With r2SCAN on r2SCAN+rVV10 geometries, we obtain for an isolated slab with 8 metal-atom layers built from bulk ferroelectric Pca21 Hf0.5Zr0.5O2 in the (101) orientation (polar axis c, Hf and Zr in alternate planes, with 1 × (O replaced by 2 F) on each face per 37 Å² cell) (remark: not checked against measurements; includes the effect of the field from its faces' net charge; the bare film is only metastable; it may have no barrier to the lower form; only metastable) an energy change from the bare film (per O replaced by 2 F, taking up HF and giving off H2O, negative if favorable) of -3.292 eV.

Calculations on an isolated slab with 6 metal-atom layers built from bulk ferroelectric Pca21 ZrO2 in the (101) orientation (polar axis c, with 1 × (OH⁻ added on the positive face and H⁺ added on the negative face) per 37 Å² cell) with LDA on r2SCAN+rVV10 geometries (remark: not checked against measurements; the bare film is only metastable) yield an energy change from the bare film (per pair of charges put on the faces, taking up H2O, negative if favorable) of -2.836 eV.

Calculations on an isolated slab with 4 metal-atom layers built from bulk ferroelectric Pca21 HfO2 in the (011) orientation (polar axis c, with 1 × (F⁻ added on the positive face and O replaced by F on the negative face) per 37 Å² cell) with PBEsol on r2SCAN+rVV10 geometries (remark: not checked against measurements; the bare film is only metastable) yield an energy change from the bare film (per pair of charges put on the faces, taking up HF and giving off H2O, negative if favorable) of -4.109 eV.